| Crystal | Case | Theory | Remark | Bader charge of that N [e] |
|---|---|---|---|---|
| O-site N dopant in a-InGaZnO4 (270 K/ps quench) | charge 0, with N bonded to Zn at 1.92 Å, Zn at 1.97 Å, In at 2.10 Å | r2SCAN | a learned potential made the glass | -1.10 |